Computed values

PtCd2 [Fm-3m] by r2SCAN -> enthalpy of formation -0.3 eV/atom
orthorhombic lanthanum antimonide LaSb2 [#63] by r2SCAN -> magnetic moment per atom 0.0 μB/atom
monoclinic zinc beryllium sulfide ZnBe4S5 [#8] by r2SCAN -> magnetic moment per atom 0.0 μB/atom
monoclinic lithium bismuth indium sulfide Li2BiInS4 [#15] by r2SCAN -> V/N 20 Å^3/atom